Task: estimate the HISS result for interstitial O atom in the vicinity of the a-ZrO2/a-Al2O3 interface (5.3 Å into the amorphous ZrO2 from interface 1, bonded to 3 Zr at charge +2, bonded to 3 Zr at charge -2) (remark: one site in one model; a metastable level in HSE06; the glass itself may hold the carrier; its depth differs with its charge; the same calculation in HSE06 missed its lab check).
Answer: ε(+1/0) − E_VBM, a-ZrO2 0.85 eV

Task: estimate the TASK result for V_O + N near the interface of a-ZrO2 on a-SiO2 (1.2 Å into the amorphous ZrO2 from interface 1) (remark: one site in one model; a metastable level in HSE06; the same calculation in HSE06 missed its lab check).
Answer: ε(0/-1) − E_VBM, a-ZrO2 1.24 eV